At the r²SCAN level, the neutral V(Ga) defect in GaRh2Sc in Fm-3m, No. 225 (gallium chemical potential at its upper limit) shows a defect formation energy of 3.54 eV. According to r2SCAN+U, a (0001)-oriented Ca3O13Sr2V3 surface in P-3, No. 147 has an adsorption energy of H on an anion of 0.43 eV. According to r²SCAN, the neutral V(O) defect in Ge2O7Tb2 in P41212, No. 92 (remark: 4f moments left out) has a change of the net moment by a vacancy of 0.00 μB. At the r2SCAN+rVV10 level, CoSiTe in Pbca shows a shear modulus of 99 GPa and a Young's modulus of 234 GPa.